Relaxed structures from a DFT study of an O vacancy near the interface of amorphous Al2O3 on amorphous InGa3Zn2O8

They can include metastable forms and reference structures, such as a clean host or a free molecule. Learned potentials proposed many of the starting structures, and made any amorphous part.

A reaction's end (Al52Ga30H2In10O157Zn20), relaxed in r2SCAN:
271
Lattice="11 0 0 0 11 0 0 0 25.3497" pbc="T T T"
O 0.36 9.979 0.177
Ga 8.359 3.922 0.256
Zn 7.091 0.361 0.5
In 2.457 3.882 0.499
Ga 9.528 9.463 0.538
Zn 3.607 0.657 0.706
O 5.535 7.243 0.713
H 8.149 7.131 0.837
Ga 5.493 5.249 0.974
Ga 3.442 7.37 1.022
O 3.64 5.482 1.149
O 5.747 3.168 1.203
O 1.448 7.749 1.204
O 9.042 5.406 1.331
H 7.833 7.659 1.269
In 0.037 6.161 1.425
O 8.884 2.811 1.645
O 3 2.252 1.71
O 3.303 10.031 1.683
O 0.296 0.942 1.758
Zn 10.816 2.818 1.833
Zn 1.423 9.711 1.899
O 9.045 10.302 2.135
O 6.256 0.343 2.216
O 0.86 4.351 2.36
Ga 6.045 2.101 2.635
O 5.97 5.457 2.793
O 3.958 7.796 2.81
Zn 8.733 6.641 3.097
Ga 10.282 0.224 3.188
Zn 8.512 3.846 3.196
O 7.3 7.964 3.208
Ga 5.666 7.223 3.348
Ga 3.85 9.794 3.434
Ga 2.835 1.952 3.491
In 7.296 9.995 3.464
O 0.374 9.681 3.573
O 1.075 6.639 3.841
O 4.66 2.478 3.903
O 7.291 2.455 3.947
Ga 10.643 7.868 3.933
Zn 4.814 4.514 3.954
O 2.804 0.251 4.07
Ga 1.348 4.755 4.115
O 10.09 1.759 4.26
O 8.67 5.223 4.426
Zn 2.868 7.09 4.388
O 5.422 9.766 4.389
O 1.794 2.889 4.638
O 3.172 5.146 4.756
O 8.711 10.652 4.878
O 2.983 8.874 5.086
Zn 1.559 10.219 5.098
Ga 8.382 1.527 5.168
O 5.167 7.202 5.167
Ga 5.533 2.4 5.593
O 5.937 4.21 5.666
Zn 10.799 2.839 5.824
O 10.326 8.023 5.771
O 0.581 4.666 5.856
Ga 4.663 8.851 5.982
O 6.737 1.116 6.109
In 7.844 4.93 6.335
Zn 4.852 5.83 6.413
O 8.846 2.83 6.487
In 2.498 3.829 6.588
Zn 10.836 6.27 6.682
In 9.21 9.553 6.676
O 0.61 10.315 6.72
O 4.092 2.382 6.77
O 4.626 10.437 7.017
O 7.177 9.13 7.207
Ga 6.415 10.788 7.394
O 1.017 2.428 7.467
O 9.252 5.739 7.551
O 6.362 6.012 7.646
O 1.393 7.013 7.609
Zn 1.624 0.574 7.749
O 3.721 5.056 7.781
O 4.291 8.038 7.796
Ga 0.897 8.729 7.76
O 8.879 0.227 8.052
Ga 4.52 1.891 8.483
In 8.11 2.188 8.46
O 10.177 8.922 8.553
O 6.198 1.138 8.71
Zn 2.997 6.708 8.724
Ga 3.932 9.768 8.689
In 6.26 7.803 8.786
O 3.219 0.718 8.937
Ga 5.493 4.809 8.932
O 2.094 9.517 8.889
O 7.185 3.981 8.995
Ga 0.415 2.712 9.23
Zn 8.856 5.121 9.316
O 9.691 3.204 9.536
O 0.281 0.853 9.736
O 4.58 3.267 9.7
O 5.556 9.669 9.659
Ga 9.649 10.86 9.745
O 1.68 3.932 9.814
O 4.925 6.279 9.953
O 7.87 7.238 9.981
Ga 9.585 7.881 9.955
Zn 1.932 0.019 10.361
O 10.222 6.232 10.362
O 8.272 0.957 10.55
Zn 6.364 0.217 10.581
O 2.329 6.918 10.729
Ga 3.141 3.32 10.828
O 9.814 9.451 11.033
In 0.889 5.402 11.186
O 3.028 9.82 11.345
O 2.478 1.753 11.547
In 9.164 2.562 11.652
Ga 4.346 6.416 11.72
Zn 7.785 6.306 11.759
O 5.348 1.039 12.039
O 0.018 3.529 11.982
O 3.507 4.679 12.044
Ga 2.229 8.339 11.979
O 8.235 4.461 12.13
O 6.027 6.936 12.383
Zn 3.698 0.201 12.526
Ga 1.094 1.57 12.817
O 10.311 1.098 12.856
Ga 9.841 9.09 12.875
O 8.482 7.826 12.991
O 0.642 8.334 13.022
O 3.503 7.501 13.053
O 0.673 5.644 13.302
Ga 6.19 1.886 13.397
O 1.986 0.08 13.515
Ga 6.709 8.25 13.525
O 8.037 2.13 13.615
O 5.996 3.698 13.656
Al 0.076 4.059 13.695
Al 7.839 4.098 13.821
Zn 4.122 4.18 13.771
O 6.569 10.049 13.77
O 1.301 2.857 14.088
Al 0.732 7.059 14.296
O 9.719 10.03 14.451
Ga 9.461 0.954 14.598
O 9.562 4.047 14.597
O 7.512 5.615 14.785
Al 3.763 7.524 14.875
O 4.223 5.722 15.045
O 5.525 1.38 15.107
O 5.791 7.629 15.102
O 3.394 9.334 15.119
Al 2.032 10.499 15.153
O 2.107 6.811 15.313
O 10.356 7.296 15.334
Al 6.491 10.861 15.304
O 3.315 3.448 15.508
Al 5.901 5.802 15.628
Al 8.793 6.51 15.721
O 8.081 0.393 15.911
O 10.562 1.921 15.912
Al 1.476 2.53 15.857
Al 2.579 5.142 15.9
Al 9.982 9.01 15.961
O 2.323 0.98 16.055
O 0.878 4.298 16.13
O 8.301 8.228 16.105
O 0.708 9.683 16.053
Al 4.821 2.715 16.163
Al 9.877 3.597 16.402
O 5.864 4.136 16.478
O 5.778 9.831 16.52
Al 6.626 8.235 16.738
Al 4.109 9.405 16.756
O 9.04 5.206 16.932
O 8.162 2.893 16.955
O 4.106 7.686 17.014
O 6.731 6.39 17.185
Al 7.379 4.437 17.37
Al 8.047 1.234 17.478
O 2.711 5.332 17.643
O 4.391 1.971 17.664
O 2.953 10.233 17.673
O 1.622 2.555 17.822
Al 1.203 9.653 17.787
Al 2.762 1.06 17.931
O 10.264 9.138 18.111
O 10.38 3.49 18.238
Al 1.246 4.375 18.239
Al 2.948 7.011 18.158
O 1.484 7.988 18.245
O 6.616 0.645 18.334
O 9.44 0.841 18.496
O 6.919 8.564 18.468
O 0.962 0.227 18.618
Al 0.004 1.833 18.57
O 0.19 5.769 18.571
Al 7.328 6.863 18.937
Al 9.549 5.088 18.976
Al 10.831 7.463 18.956
O 7.591 4.805 19.095
O 9.071 6.896 19.105
Al 5.221 1.59 19.216
Al 9.545 10.273 19.349
Al 6.457 10.092 19.382
O 3.481 0.974 19.678
O 4.801 9.383 19.652
O 3.547 6.846 19.79
O 1.92 4.293 20.046
O 6.05 2.939 20.14
O 6.05 6.478 20.114
O 8.044 10.103 20.223
O 0.53 1.917 20.294
Al 1.055 0.177 20.502
Al 6.223 4.73 20.53
O 5.794 0.491 20.628
O 2.177 9.773 20.609
O 9.858 4.749 20.713
O 0.27 7.52 20.678
Al 4.982 7.865 20.651
Al 3.852 10.505 20.668
Al 3.005 5.514 20.79
O 10.512 10.344 20.794
Al 1.358 3.099 21.238
O 4.436 4.629 21.372
Al 6.637 1.845 21.496
Al 1.807 8.166 21.534
Al 0.13 5.864 21.561
O 6.314 8.644 21.629
O 1.893 6.271 21.931
O 3.662 8.233 21.899
Al 7.688 9.612 21.887
O 8.329 2.373 21.984
O 7.262 4.897 22.049
O 2.742 2.497 22.231
Al 8.939 4.205 22.157
O 1.078 0.404 22.317
O 0.487 4.02 22.437
O 3.975 10.98 22.472
Al 10.709 10.19 22.607
Al 4.175 3.445 22.668
O 9.168 9.103 22.736
O 7.168 0.148 22.837
O 5.667 2.502 22.845
O 9.916 6.097 22.834
Al 2.556 0.889 23.035
O 0.863 8.801 23.046
O 5.048 6.383 23.432
Al 8.507 1.394 23.479
Al 6.632 5.789 23.451
Al 4.236 7.893 23.499
Al 5.433 10.789 23.471
Al 9.303 7.52 23.558
O 9.992 0.493 23.926
O 9.303 3.829 23.964
O 7.617 7.164 23.998
Al 0.066 4.067 24.118
O 5.381 9.152 24.135
O 4.062 3.498 24.44
O 2.198 0.703 24.708
O 2.914 8.004 24.656
O 7.538 2.014 24.83
Al 5.723 2.649 24.755
Al 1.108 8.382 24.793
O 5.226 0.84 24.907
O 6.692 4.654 24.881
Al 6.61 8.234 25.043
O 0.524 2.681 25.145
O 0.939 5.254 25.068
O 10.205 7.845 25.081
Al 0.486 0.847 25.244
O 7.741 9.595 25.347

A reaction's end (Al52Ga30H2In10O157Zn20), relaxed in r2SCAN:
271
Lattice="11 0 0 0 11 0 0 0 25.3497" pbc="T T T"
O 7.847 9.413 0.149
O 0.268 9.899 0.237
Ga 8.394 4.096 0.281
In 2.515 3.874 0.436
Zn 7.497 0.328 0.711
Zn 3.567 0.641 0.674
O 5.537 7.201 0.695
Ga 9.559 9.12 0.834
Ga 5.502 5.227 0.959
Ga 3.431 7.335 0.961
O 5.751 3.189 1.203
O 3.651 5.46 1.173
In 0.018 6.2 1.247
O 1.484 7.717 1.169
O 8.974 5.653 1.267
O 8.967 2.953 1.602
O 2.955 2.259 1.677
Zn 10.911 2.835 1.699
O 3.196 10.08 1.718
O 0.307 0.947 1.773
Zn 1.345 9.634 1.925
H 9.903 8.068 1.97
O 8.915 10.588 2.122
O 6.201 0.335 2.184
O 0.77 4.438 2.327
Ga 6.001 2.088 2.614
O 5.995 5.525 2.794
O 3.865 7.812 2.753
Zn 8.175 6.336 2.927
O 7.188 8.018 2.89
Ga 10.239 0.329 3.181
Ga 5.567 7.321 3.286
Zn 8.705 3.604 3.354
Ga 3.807 9.859 3.421
Ga 2.8 2.007 3.463
In 7.271 10.001 3.458
O 0.293 9.751 3.634
O 0.797 6.727 3.766
O 7.258 2.395 3.934
O 4.617 2.557 3.863
Zn 4.756 4.601 3.928
H 9.101 7.829 3.983
O 2.845 0.333 4.129
Ga 1.22 4.801 4.079
Zn 2.674 7.149 4.221
O 9.979 1.854 4.278
Ga 10.597 8.034 4.274
O 5.385 9.711 4.346
O 8.67 5.167 4.387
O 1.738 2.943 4.598
O 3.049 5.255 4.629
O 8.669 10.643 4.934
O 2.902 8.88 5.028
O 5.191 7.214 5.126
Zn 1.562 10.346 5.117
Ga 8.29 1.492 5.234
Ga 5.466 2.425 5.559
O 5.878 4.236 5.627
O 0.521 4.703 5.839
Zn 10.705 2.882 5.89
Ga 4.586 8.824 5.944
O 6.624 1.101 6.086
O 10.54 8.135 6.133
In 7.792 4.93 6.303
Zn 4.808 5.888 6.398
O 8.75 2.84 6.512
In 2.45 3.86 6.536
O 4.026 2.397 6.737
O 0.575 10.447 6.707
In 9.174 9.646 6.77
Zn 10.855 6.193 6.903
O 4.55 10.42 6.963
O 7.157 9.164 7.228
Ga 6.317 10.79 7.399
O 0.966 2.495 7.47
O 9.182 5.718 7.55
O 6.329 6.017 7.624
Zn 1.613 0.638 7.738
O 3.682 5.069 7.725
Ga 0.813 8.741 7.674
O 1.362 7.003 7.753
O 4.264 8.022 7.752
O 8.862 0.309 8.069
Ga 4.466 1.925 8.459
In 8.063 2.224 8.533
O 10.153 9.046 8.649
Ga 3.872 9.758 8.645
O 6.143 1.169 8.689
Zn 2.981 6.702 8.772
In 6.233 7.812 8.771
O 2.041 9.528 8.808
O 3.19 0.728 8.908
Ga 5.449 4.826 8.919
O 7.136 4.014 9.041
Ga 0.383 2.741 9.249
Zn 8.789 5.166 9.349
O 9.667 3.253 9.564
O 5.525 9.703 9.584
O 4.521 3.296 9.67
O 0.253 0.889 9.758
O 1.643 3.958 9.837
Ga 9.636 10.876 9.761
O 4.866 6.303 9.923
O 7.847 7.249 9.97
Ga 9.556 7.93 10.006
O 10.204 6.27 10.347
Zn 1.894 10.995 10.314
O 8.243 0.993 10.547
Zn 6.335 0.238 10.556
Ga 3.103 3.325 10.835
O 2.321 6.899 10.78
O 9.75 9.486 11.091
In 0.828 5.402 11.228
O 3.01 9.801 11.28
O 2.463 1.728 11.502
In 9.182 2.584 11.683
Ga 4.289 6.428 11.711
Zn 7.748 6.309 11.766
O 5.333 1.039 12.023
O 3.517 4.67 12.044
Ga 2.206 8.353 11.992
O 0.015 3.546 12.065
O 8.204 4.471 12.114
O 5.988 6.959 12.348
Zn 3.679 0.192 12.47
O 10.296 1.058 12.836
Ga 1.076 1.525 12.771
Ga 9.813 9.091 12.912
O 8.459 7.814 13.004
O 0.618 8.336 13.026
O 3.491 7.528 13.062
O 0.707 5.651 13.325
Ga 6.187 1.873 13.385
O 1.984 0.027 13.472
Ga 6.682 8.251 13.513
O 8.033 2.12 13.601
O 5.995 3.685 13.656
Al 0.173 4.061 13.84
Al 7.838 4.096 13.81
Zn 4.126 4.163 13.764
O 6.561 10.05 13.759
O 1.379 2.769 14.034
Al 0.737 7.073 14.308
O 9.714 10.027 14.483
Ga 9.459 0.948 14.589
O 9.546 4.027 14.576
O 7.505 5.612 14.774
Al 3.764 7.527 14.875
O 4.212 5.718 15.029
O 5.52 1.372 15.097
O 5.784 7.624 15.095
O 3.416 9.335 15.121
Al 2.048 10.488 15.124
O 2.111 6.839 15.33
O 10.358 7.296 15.343
Al 6.486 10.856 15.296
O 3.32 3.443 15.507
Al 5.892 5.798 15.616
Al 8.79 6.512 15.701
Al 1.522 2.52 15.808
O 8.07 0.403 15.898
O 10.574 1.915 15.891
O 0.85 4.304 15.852
Al 2.556 5.142 15.86
O 2.346 0.962 16.037
Al 9.99 9.006 15.989
O 0.733 9.67 16.031
O 8.3 8.224 16.099
Al 4.827 2.71 16.153
Al 9.866 3.588 16.364
O 5.862 4.134 16.468
O 5.789 9.822 16.518
Al 6.633 8.227 16.732
Al 4.123 9.391 16.759
O 8.165 2.896 16.949
O 9.046 5.206 16.914
O 4.11 7.67 17.017
O 6.732 6.383 17.171
Al 7.378 4.443 17.352
Al 8.042 1.235 17.463
O 2.658 5.305 17.61
O 4.403 1.97 17.659
O 2.98 10.229 17.679
O 1.642 2.592 17.756
Al 1.233 9.653 17.758
Al 2.778 1.058 17.909
Al 2.935 6.985 18.138
O 10.263 9.144 18.07
O 10.42 3.5 18.176
O 1.485 7.985 18.221
O 6.621 0.643 18.327
Al 1.278 4.351 18.346
O 9.446 0.84 18.466
Al 0.011 1.827 18.502
O 6.926 8.554 18.462
O 0.985 0.24 18.559
O 0.216 5.76 18.575
Al 9.555 5.084 18.927
Al 7.335 6.851 18.923
Al 10.838 7.465 18.927
O 7.602 4.806 19.074
O 9.085 6.894 19.067
Al 5.231 1.591 19.213
Al 9.54 10.271 19.324
Al 6.465 10.089 19.368
O 4.814 9.378 19.647
O 3.485 0.984 19.672
O 3.536 6.812 19.77
O 6.068 2.935 20.138
O 1.951 4.261 20.08
O 6.046 6.459 20.086
O 0.556 1.925 20.219
O 8.048 10.099 20.214
Al 1.077 0.183 20.451
Al 6.242 4.722 20.529
O 5.802 0.49 20.621
O 9.879 4.713 20.643
O 0.275 7.537 20.647
Al 4.991 7.849 20.627
O 2.198 9.775 20.572
O 10.534 10.346 20.745
Al 3.873 10.511 20.661
Al 3.019 5.507 20.82
Al 1.36 3.044 21.256
O 4.451 4.615 21.385
Al 6.667 1.841 21.494
Al 0.109 5.869 21.484
Al 1.816 8.181 21.506
O 6.331 8.593 21.616
O 1.859 6.256 21.917
O 3.67 8.201 21.873
Al 7.689 9.586 21.876
O 8.346 2.371 22.017
O 7.276 4.894 22.039
O 1.087 0.449 22.248
Al 8.991 4.262 22.159
O 2.753 2.489 22.274
O 0.416 3.949 22.407
O 3.991 10.951 22.472
Al 10.713 10.207 22.564
Al 4.213 3.419 22.673
O 9.817 6.062 22.688
O 9.184 9.078 22.692
O 7.174 0.108 22.837
O 5.702 2.475 22.853
Al 2.557 0.846 23.035
O 0.919 8.875 22.997
Al 6.654 5.786 23.446
O 5.071 6.384 23.423
Al 8.5 1.342 23.481
Al 9.312 7.489 23.506
Al 4.279 7.905 23.471
Al 5.445 10.805 23.516
O 10.021 0.481 23.866
O 9.308 3.887 24.009
O 7.65 7.133 24.049
Al 0.081 3.953 24.097
O 5.429 9.147 24.142
O 4.119 3.513 24.438
O 2.933 8.003 24.612
O 2.138 0.565 24.686
Al 1.113 8.395 24.731
Al 5.763 2.575 24.779
O 5.141 0.858 24.899
O 7.559 1.894 24.875
O 6.72 4.651 24.882
O 10.384 7.67 24.895
O 0.978 5.146 25.011
O 0.534 2.58 25.105
Al 6.629 8.209 25.071
Al 0.43 0.741 25.23

A reaction's end (Al52Ga30H2In10O157Zn20), relaxed in HSE06:
271
Lattice="11 0 0 0 11 0 0 0 25.3497" pbc="T T T"
Ga 8.376 3.974 0.247
O 0.358 9.984 0.173
Zn 7.075 0.35 0.485
In 2.476 3.884 0.474
Ga 9.53 9.455 0.543
Zn 3.593 0.669 0.694
O 5.533 7.248 0.666
H 8.144 7.143 0.807
Ga 5.497 5.26 0.955
Ga 3.462 7.37 0.989
O 3.648 5.486 1.109
O 5.755 3.166 1.191
O 1.458 7.747 1.176
H 7.804 7.653 1.247
O 9.073 5.453 1.293
In 0.061 6.165 1.411
O 8.89 2.865 1.632
O 0.282 0.966 1.726
O 2.991 2.27 1.705
O 3.296 10.06 1.7
Zn 10.827 2.846 1.769
Zn 1.425 9.697 1.885
O 9.055 10.301 2.139
O 6.276 0.348 2.218
O 0.853 4.37 2.359
Ga 6.056 2.102 2.626
O 5.955 5.475 2.77
O 3.969 7.804 2.773
Zn 8.718 6.642 3.073
Ga 10.298 0.247 3.155
Zn 8.506 3.831 3.215
O 7.288 7.978 3.165
Ga 5.662 7.237 3.339
Ga 3.856 9.819 3.437
Ga 2.844 1.966 3.488
In 7.304 9.994 3.458
O 0.378 9.706 3.563
O 1.067 6.654 3.83
O 7.297 2.438 3.944
O 4.672 2.488 3.891
Zn 4.82 4.524 3.948
Ga 10.637 7.89 3.926
O 2.819 0.275 4.084
Ga 1.349 4.77 4.108
O 10.083 1.728 4.28
Zn 2.871 7.098 4.335
O 8.642 5.231 4.416
O 5.431 9.755 4.375
O 1.806 2.909 4.63
O 3.172 5.161 4.738
O 8.661 10.638 4.915
O 2.994 8.879 5.049
Zn 1.564 10.215 5.088
Ga 8.373 1.51 5.179
O 5.168 7.201 5.152
Ga 5.524 2.409 5.589
O 5.939 4.213 5.657
Zn 10.78 2.86 5.834
O 0.583 4.676 5.841
O 10.306 8.044 5.759
Ga 4.659 8.846 5.963
O 6.72 1.134 6.122
In 7.836 4.928 6.322
Zn 4.853 5.838 6.416
O 8.832 2.824 6.487
In 2.495 3.837 6.566
Zn 10.831 6.289 6.671
In 9.195 9.548 6.692
O 0.658 10.308 6.737
O 4.09 2.396 6.768
O 4.624 10.423 7.004
O 7.179 9.142 7.241
Ga 6.402 10.791 7.387
O 1.014 2.464 7.478
O 9.247 5.716 7.526
O 1.371 7.03 7.624
O 6.356 6.008 7.652
Zn 1.607 0.611 7.75
O 3.704 5.056 7.765
O 4.295 8.031 7.775
Ga 0.902 8.746 7.798
O 8.891 0.236 8.063
Ga 4.511 1.889 8.477
In 8.105 2.186 8.465
O 10.17 8.923 8.556
O 6.188 1.132 8.711
Zn 2.983 6.704 8.72
Ga 3.932 9.758 8.669
In 6.247 7.8 8.787
O 3.213 0.708 8.914
Ga 5.482 4.808 8.933
O 2.116 9.479 8.937
O 7.169 3.969 8.986
Ga 0.408 2.72 9.244
Zn 8.851 5.118 9.293
O 9.682 3.197 9.542
O 0.293 0.854 9.723
O 4.55 3.267 9.685
O 5.538 9.662 9.655
Ga 9.652 10.878 9.758
O 1.66 3.934 9.856
O 4.913 6.275 9.953
O 7.856 7.236 9.977
Ga 9.562 7.89 9.956
Zn 1.956 0.018 10.363
O 10.205 6.243 10.358
Zn 6.351 0.22 10.583
O 8.276 0.968 10.559
Ga 3.132 3.322 10.844
O 2.318 6.894 10.761
O 9.798 9.455 11.036
In 0.85 5.409 11.197
O 3.002 9.815 11.395
O 2.471 1.752 11.561
In 9.16 2.567 11.668
Ga 4.337 6.406 11.727
Zn 7.77 6.307 11.771
O 10.992 3.545 11.995
Ga 2.227 8.319 12.001
O 5.359 1.027 12.068
O 8.219 4.453 12.148
O 3.549 4.661 12.056
O 6.013 6.944 12.388
Zn 3.706 0.183 12.555
O 10.323 1.113 12.872
Ga 1.108 1.56 12.851
Ga 9.835 9.076 12.878
O 8.466 7.833 12.991
O 0.63 8.316 13.03
O 3.5 7.483 13.072
O 0.664 5.636 13.31
Ga 6.203 1.87 13.425
Ga 6.698 8.245 13.54
O 2 0.089 13.559
O 8.046 2.118 13.624
O 6.01 3.678 13.695
Al 0.067 4.053 13.705
Al 7.84 4.091 13.84
Zn 4.145 4.183 13.79
O 6.557 10.039 13.801
O 1.3 2.866 14.101
Al 0.727 7.045 14.306
O 9.719 10.027 14.448
Ga 9.462 0.954 14.605
O 9.559 4.043 14.614
O 7.514 5.608 14.806
Al 3.757 7.511 14.896
O 5.531 1.371 15.13
O 4.227 5.716 15.069
O 5.797 7.619 15.121
O 3.393 9.321 15.136
Al 2.039 10.494 15.19
O 2.102 6.79 15.319
O 10.346 7.29 15.336
Al 6.491 10.851 15.332
O 3.322 3.443 15.52
Al 5.905 5.798 15.649
Al 8.786 6.505 15.746
O 8.084 0.39 15.921
O 10.561 1.922 15.916
Al 1.469 2.53 15.871
Al 2.583 5.13 15.914
Al 9.982 9.004 15.948
O 2.316 0.985 16.075
O 0.882 4.292 16.15
O 8.308 8.227 16.122
O 0.7 9.677 16.064
Al 4.824 2.712 16.18
Al 9.877 3.589 16.415
O 5.866 4.133 16.501
O 5.776 9.817 16.54
Al 6.633 8.228 16.753
Al 4.109 9.388 16.773
O 9.044 5.198 16.947
O 8.166 2.888 16.969
O 4.097 7.67 17.017
O 6.745 6.385 17.194
Al 7.386 4.431 17.38
Al 8.05 1.228 17.487
O 4.392 1.962 17.676
O 2.707 5.325 17.654
O 2.939 10.225 17.663
O 1.621 2.551 17.834
Al 1.191 9.644 17.798
Al 2.761 1.053 17.938
O 10.275 9.132 18.132
O 10.383 3.488 18.248
Al 1.241 4.37 18.242
Al 2.94 7.001 18.162
O 6.623 0.636 18.343
O 1.483 7.98 18.253
O 9.45 0.842 18.495
O 6.915 8.547 18.484
O 0.961 0.223 18.625
Al 0.01 1.832 18.576
O 0.191 5.764 18.585
Al 7.332 6.85 18.948
Al 9.551 5.086 18.983
Al 10.83 7.458 18.966
O 7.591 4.801 19.103
O 9.073 6.888 19.109
Al 5.225 1.571 19.22
Al 6.46 10.078 19.401
Al 9.559 10.279 19.35
O 4.791 9.382 19.633
O 3.485 0.957 19.679
O 3.557 6.838 19.787
O 1.925 4.295 20.048
O 6.051 2.929 20.143
O 6.054 6.468 20.123
O 8.059 10.11 20.215
O 0.54 1.916 20.297
Al 1.058 0.176 20.503
Al 6.223 4.72 20.534
O 5.802 0.482 20.632
Al 4.985 7.864 20.633
O 2.168 9.766 20.606
O 9.855 4.749 20.722
O 0.269 7.513 20.684
Al 3.842 10.483 20.665
Al 3.013 5.512 20.789
O 10.515 10.351 20.798
Al 1.369 3.099 21.234
O 4.438 4.618 21.372
Al 6.646 1.838 21.492
Al 1.805 8.162 21.529
Al 0.139 5.857 21.561
O 6.321 8.671 21.58
O 1.903 6.277 21.923
O 3.667 8.246 21.882
Al 7.698 9.621 21.874
O 8.331 2.373 21.983
O 7.263 4.89 22.05
O 2.747 2.494 22.23
Al 8.934 4.197 22.154
O 1.082 0.402 22.313
O 0.504 4.029 22.426
O 3.973 10.979 22.462
Al 10.712 10.193 22.602
Al 4.186 3.429 22.659
O 9.172 9.108 22.725
O 7.178 0.151 22.826
O 5.672 2.483 22.842
O 9.941 6.099 22.844
Al 2.558 0.887 23.025
O 0.862 8.804 23.04
Al 6.638 5.799 23.44
O 5.062 6.406 23.398
Al 5.44 10.805 23.447
Al 8.508 1.397 23.476
Al 9.32 7.527 23.547
Al 4.246 7.911 23.48
O 9.996 0.499 23.913
O 9.309 3.832 23.954
O 7.629 7.174 23.968
Al 0.072 4.078 24.101
O 5.401 9.164 24.101
O 4.079 3.493 24.428
O 2.926 8.027 24.64
O 2.193 0.705 24.694
O 7.539 2.006 24.823
Al 5.734 2.636 24.751
Al 1.112 8.395 24.782
O 5.224 0.834 24.898
O 6.705 4.677 24.88
Al 6.62 8.238 25.012
O 0.529 2.685 25.117
O 0.957 5.238 25.066
O 10.211 7.859 25.07
Al 0.481 0.851 25.22
O 7.75 9.591 25.345
